Within HSE06 on r2SCAN geometries, a Ga atom (bonded to 4 O; 2.84 Å from the defect) at an O vacancy (charge +2; the missing O was bonded to 1 In, 1 Ga and 1 Zn; nearest metals In at 2.5 Å, Zn at 2.7 Å, Ga at 2.8 Å, Zn at 3.0 Å and In at 3.1 Å) in amorphous InGaZnO4 of low density (5.24 g/cm³) (remark: such values missed their lab check; a learned potential made the glass) is found to have a ⁷¹Ga quadrupole coupling constant (C_Q) of 25.6 MHz.